Crystal, Symmetry, System, Method, Remark, E_surf [J m-2], experiment
K2NaSbCl6(001) slab, "P21/c, #14", -, r2SCAN, -, 0.20, -
Zn2AuInO4(11-23) slab, "R3m, #160", -, r2SCAN, -, 1.22, -
MnTiN2(20-1) slab, "P2/c, #13", -, r2SCAN, -, 1.68, -
Fe9Ge, C2, (110) surface, r2SCAN, -, 2.14, -
NiRuCuZn3(010) slab, "Amm2, #38", spin polarisation off, r2SCAN, -, 1.81, -
monoclinic GeO2(101) slab, -, -, r2SCAN, -, 1.38, -
Si3N4(120) slab, "Imma, #74", -, r2SCAN, -, 2.34, "Si3N4 (phase not stated): mean surface energy = 1.8 J/m² (powder, clean, not oxidised)"
tetragonal Fe2B, I4/mcm, (211) surface, r2SCAN, -, 2.64, -
CdZnS2(010) slab, "Pna21, #33", -, r2SCAN, -, 0.45, -
AsCl5(221) slab, "P4/nmm, #129", -, r²SCAN+rVV10, perhaps lowered by a distortion, 0.16, -
Zr6MnRu3Al2O2(112) slab, "P4mm, #99", -, r2SCAN, -, 1.87, -
WPt3(001) slab, "I4/mmm, #139", -, r2SCAN, -, 2.15, -